Simulation summary

unsupported (110) nanosheet comprising 6 cationic layers of t-ZrO2 (P42/nmc), Miller indices referred to a 3.6 × 3.6 × 5.2 Å cell, 1 NH3 adsorbed per 26 Å² surface cell on each side by r2SCAN+rVV10 (remark: not checked against measurements; it may have no barrier to the lower form; sensitive to the arrangement of H; only metastable) → interlayer relaxation between cation layers 1 and 2 relative to the bulk (numbered from the surface with the higher vacuum level) 0.9 %, interlayer relaxation between cation layers 2 and 3 relative to the bulk (numbered from the surface with the higher vacuum level) 0.2 %, interlayer relaxation between cation layers 3 and 4 relative to the bulk (numbered from the surface with the higher vacuum level) 0.1 %, interlayer relaxation between cation layers 4 and 5 relative to the bulk (numbered from the surface with the higher vacuum level) 1.0 %, interlayer relaxation between cation layers 5 and 6 relative to the bulk (numbered from the surface with the higher vacuum level) -0.6 %
surface step C2H4* + O* → CH2CH* + OH* on the (321) face of molybdenum by RPBE//rev-vdW-DF2 → barrier height from the separately adsorbed reactants 1.30 eV
indium phosphide (InP), complex formed by an In vacancy and a P vacancy, charge 0, atom: P with 3 In at 2.52 to 2.54 Å, 2.2 Å from the defect by PBEsol ΔSCF on r2SCAN geometries (remark: such values missed their lab check, which had only other elements; one k-point can split like atoms by about 0.3 eV) → P 2p core-electron binding energy shift (ΔCEBE) relative to the pristine lattice -0.56 eV
rock-salt niobium monocarbide in Fm-3m, No. 225, relaxed using the r2SCAN functional by PBEsol + Boltzmann transport with a constant relaxation time (remark: the same calculation in r2SCAN missed its lab check on Hall coefficients for a constant mean free path) → 295 K ordinary Hall coeff. (low field, − for electrons, + for holes) -0.869 ×10⁻¹⁰ m³/C